DFT results

* tetragonal PtZnF<sub>4</sub> (space group #82): DFT-LDA (remark: doubtful: it relaxed to a cell whose proportions differ from the given one's by over 8%) volume 12.2 Å³/atom
* 2H-WSe<sub>2</sub> (space group #194), shear strain of +2.25% between the [1-100] and [11-20] directions: rev-vdW-DF2 energy relative to the unstrained cell 2.496 meV/atom, shear stress 1.710 GPa
* rhombohedral ordered Cd<sub>0.5</sub>Hg<sub>0.25</sub>Zn<sub>0.25</sub>S (space group #160): HLE17 mean electron mass 0.18 m_e
* tetragonal WPtAg (space group #129): TM volume 15.8 Å³/atom
* tetragonal TiNbCu<sub>3</sub>Al<sub>3</sub> (space group #99): HSE volume 14.7 Å³/atom
* NaMgAsO4 (space group I-4), at 20 GPa: M08-HX calculated band gap 9.26 eV
* In3AlP4 (space group Pm): BEEF-vdW volume 25.1 Å³/atom
* Al2PSb (space group C2/m), on the lattice of Ga2PSb: GGA-PBEsol mean distance to the nearest neighbour 2.623 Å, mean distance from the Al site to its 3 nearest neighbours 2.535 Å
* trigonal CaAl<sub>2</sub>Ge<sub>2</sub> (space group #164), at the lattice parameters of YAl<sub>2</sub>Ge<sub>2</sub>: r²SCAN calculated band gap 0.00 eV
* Cs2Rb3AgO2Te (space group Pmm2): MACE-MPA-0 (machine-learned potential) energy of formation -1.02 eV/atom
* orthorhombic Li<sub>2</sub>TiO<sub>3</sub> (space group #44): DFT-LDA calculated band gap 2.41 eV
* AuCd2InSe4 (space group Cm): GGA-PBEsol energy of formation -0.39 eV/atom
* tetragonal ordered TlCd<sub>0.5</sub>Zn<sub>0.5</sub>F<sub>3</sub> (space group #123), at 4 GPa: r²SCAN lattice constant a 4.232 Å, lattice constant c 8.324 Å, density 7.804 g/cm³, mean distance to the nearest neighbour 2.215 Å, shortest distance from F to its first shell of neighbours 1.924 Å, longest distance from F to its first shell of neighbours 2.116 Å
* orthorhombic ordered Cd<sub>0.5</sub>Hg<sub>0.25</sub>Zn<sub>0.25</sub>Se<sub>0.25</sub>S<sub>0.75</sub> (space group #25): optB88-vdW hole mass (harmonic mean over directions) 0.170 m_e
* SrPd2Al3 (space group P6/mmm): RPA@r2SCAN energy of formation -0.70 eV/atom
* orthorhombic LaHgS<sub>2</sub> (space group #51): MACE-MPA-0 (machine-learned potential) energy of formation -1.13 eV/atom
* hexagonal Ba<sub>2</sub>Mg<sub>2</sub>P<sub>2</sub>O (space group #194): GGA-PBEsol lowest optical phonon at the zone centre (negative if imaginary) 50.87 cm⁻¹, mean lattice thermal conductivity at 300 K 4.832 W/(m K), lattice thermal conductivity across the c axis at 300 K 5.028 W/(m K), lattice thermal conductivity along the c axis at 300 K 4.438 W/(m K), mean lattice thermal conductivity at 300 K with a single isotope of each element 4.904 W/(m K)
* ZrTa2W3 (space group P2/m): GGA-PBEsol lowest optical phonon at the zone centre (negative if imaginary) 89.62 cm⁻¹, electron-phonon coupling constant λ 0.721, electrons' mean free path at 300 K 4.952 nm
* orthorhombic Li<sub>4</sub>CuNBr<sub>2</sub> (space group #71): DFT-LDA (remark: doubtful: it includes the strain energy of another functional's geometry) energy of formation -1.12 eV/atom
* cubic Zr<sub>4</sub>Rh<sub>4</sub>Bi<sub>3</sub>Sb (space group #215): r²SCAN (remark: doubtful) static permittivity 23.5
* titanium gold nitride Ti3AuN2 (space group P63/mmc): HSE (remark: doubtful: it includes the strain energy of another functional's geometry) energy of formation -1.38 eV/atom
* MgGa2HfO6 (space group R3): RPA@r2SCAN energy of formation -2.75 eV/atom
* cubic Be<sub>4</sub>IrTl (space group #216): GGA-PBEsol energy of formation 0.00 eV/atom
* Au2Pt (space group Immm), on the lattice of Rh2Pt: r²SCAN phonon-limited resistivity at 300 K 1.4 μΩ cm